Simulation summary

## CuAu-ordered Ga<sub>2</sub>AsSb [P-4m2, no. 115]
MACE-MPA-0 (machine-learned potential) results
elastic stiffness c44: 39.05 GPa
Voigt-Reuss-Hill Poisson ratio ν<sub>VRH</sub>: 0.271
Vickers hardness H<sub>V</sub> from an empirical formula: 4.145 GPa
polycrystalline P-wave velocity: 4.093 km/s
aggregate shear-wave velocity V<sub>S</sub>: 2.293 km/s
Debye temperature from elastic constants: 254.1 K

## hafnium zirconium titanium oxide HfZrTi<sub>2</sub>O<sub>8</sub> [Pmmm, no. 47], (001)-plane biaxial strain: +2%
PET-OMat-S (machine-learned potential) results
total energy per atom referenced to zero strain: 15.07 meV per atom
average of the two in-plane principal stresses (tension taken as positive): 9.764 GPa